[r2SCAN] orthorhombic CaMoO3: maximum local magnetic moment = 0.86 Bohr magnetons, saturation magnetisation μ_0M_s = 0.00 T, FM stabilisation energy against the most favourable competing order = -90 meV per magnetic atom
[r2SCAN] orthorhombic YFeB2 [Pnma]: maximum local magnetic moment = 2.03 Bohr magnetons, saturation magnetisation μ_0M_s = 0.00 T, magnitude of the spin polarisation of the Fermi-level density of states = 0.00 %, FM stabilisation energy against the most favourable competing order = -37 meV per magnetic atom
[r2SCAN+rVV10] cubic BiNiSe [P213] (remark: the magnetic order is undecided): maximum local magnetic moment = 0.12 Bohr magnetons, saturation magnetisation μ_0M_s = 0.02 T, magnitude of the spin polarisation of the Fermi-level density of states = 31 %, FM stabilisation energy against the most favourable competing order = 0.0 meV per magnetic atom
[r2SCAN] ζ-MnZn13: maximum local magnetic moment = 4.06 Bohr magnetons, saturation magnetisation μ_0M_s = 0.00 T, magnitude of the spin polarisation of the Fermi-level density of states = 0.00 %, FM stabilisation energy against the most favourable competing order = -39.7 meV per magnetic atom
[r2SCAN] HfCoSn [P-62m]: maximum local magnetic moment = 1.24 Bohr magnetons, saturation magnetisation μ_0M_s = 0.00 T, magnitude of the spin polarisation of the Fermi-level density of states = 0.00 %, FM stabilisation energy against the most favourable competing order = -73 meV per magnetic atom
[r2SCAN] monoclinic Ni2Rh3 [C2/m]: maximum local magnetic moment = 0.70 Bohr magnetons, saturation magnetisation μ_0M_s = 0.00 T, magnitude of the spin polarisation of the Fermi-level density of states = 0.00 %, FM stabilisation energy against the most favourable competing order = -5 meV per magnetic atom
[r2SCAN] cubic AcTiO3 [Pm-3m]: maximum local magnetic moment = 0.33 Bohr magnetons, saturation magnetisation μ_0M_s = 0.00 T, magnitude of the spin polarisation of the Fermi-level density of states = 0.00 %, FM stabilisation energy against the most favourable competing order = -8 meV per magnetic atom
[HSE06] Co16Ge7VO32 [P-43m] (remark: the magnetic order is undecided): maximum local magnetic moment = 2.63 Bohr magnetons, saturation magnetisation μ_0M_s = 0.95 T, FM stabilisation energy against the most favourable competing order = 2 meV per magnetic atom